DFT results

crystal	symmetry	system	method	remark	result
Al3Cu2NiScY2	Amm2	-	OFR2	-	density of states within about 0.4 eV of the Fermi level 0.710 states/eV per atom
AsBeHSr	P4/nmm	neutral Be vacancy, 32-atom cell, from the pure elements	HSE06	doubtful: it includes the strain energy of another functional's geometry	formation energy 2.11 eV
Ga3Al2P4Sb	R3m	(11-20) surface, 7.9 Å film	PBEsol	-	electron affinity 4.28 eV
GaIn8Pt3	Pm-3m	neutral Ga antisite on the Pt site, 24-atom cell	r2SCAN	-	density of states within about 0.4 eV of the Fermi level 0.294 states/eV per atom
BaFeMnP2	-	film, in (100) orientation,, about 8 Å thick	PBEsol	-	lattice constant a 3.791 Å; lattice constant b 12.14 Å; mean distance to the nearest neighbour 2.398 Å; height between the outermost atoms 6.040 Å
Br4Cl4Cu2In3Tl	Amm2	-	PBEsol	-	density 5.397 g/cm³; mean distance to the nearest neighbour 2.645 Å; lattice constant a 6.626 Å; lattice constant b 6.623 Å; lattice constant c 15.95 Å; mean distance from Tl to its 9 nearest neighbours 3.276 Å
TaCu5	P4/mmm	-	LDA	doubtful: it includes the strain energy of another functional's geometry	formation energy 0.08 eV per atom
ScPd2In2	P-3m1	(0001) surface, 16.4 Å film	PBEsol	-	calculated band gap 0.00 eV
Ag2Au(100)	Immm	5.7 Å film	r2SCAN+SOC	-	work function 4.31 eV
GaTi(001)	I41/amd	4.8 Å film	r2SCAN	-	mean distance to the nearest neighbour 2.604 Å; distance between the film's outermost nuclei 2.208 Å; shortest distance between two atoms 2.604 Å
F2FeO2Sb	C2/c	-	PBEsol+DMFT	-	largest lasting moment of a d shell in the paramagnet 4.787 μB; largest instantaneous moment of a d shell 4.807 μB
ordered ScSe0.8S0.2	I4/m	neutral Sc vacancy (next to 2 S and 4 Se), 30-atom cell, from the pure elements	PBEsol	-	formation energy 1.13 eV
Ge2MgRh2Sr	P4mm	Ga at the Ge position (site 1 of 2), 1 in 8	r2SCAN+SOC	-	substitution energy 0.00 eV
ordered InP0.5As0.25Sb0.25	I-4	Se at the As position, 1 in 5	r2SCAN	-	lattice constant a 6.149 Å; lattice constant c 12.22 Å; mean distance from the doped site to its 4 nearest neighbours 2.782 Å; change in volume per atom 1.111 %
AuCuF6	P21/c	(010) surface, 5.5 Å film	PBEsol	-	electron affinity 8.43 eV
RuNiAl12	Amm2	neutral Ru interstitial, 28-atom cell, from the pure elements	PET-OMat-S (machine-learned potential)	-	formation energy -0.40 eV
Au4Ba3Pd4	I-42m	-	HSE06	-	density of states within about 0.4 eV of the Fermi level 0.133 states/eV per atom
TaW2Mo	F-43m	-	HSE06	-	calculated band gap 0.00 eV
IrAl3	P42/mnm	(100) surface, 6.5 Å film	HSE06	doubtful: it includes the strain energy of another functional's geometry	surface energy 2.06 J/m²
As2CaRhRu(100)	I-4m2	6.1 Å film	r2SCAN	-	density of states within about 0.2 eV of the Fermi level 0.408 states/eV per atom
Fe4Ga3V	I4/mmm	neutral Ga vacancy (site 2 of 2), 32-atom cell, from the pure elements	r2SCAN	doubtful: it relaxed to a cell whose proportions differ from the given one's by over 8%	formation energy 1.40 eV
Cl6IrLi2	R-3	free-standing 2D crystal, 2 layers	vdW-DF	-	calculated band gap 0.00 eV
Cr5V3	P4/mmm	-	PET-OMat-S (machine-learned potential)	-	bulk modulus 215 GPa
Sc2Ga3AlN6	C2/m	-	HSE06	-	calculated widest gap near the Fermi level 2.931 eV; calculated gap between filled and empty levels 2.931 eV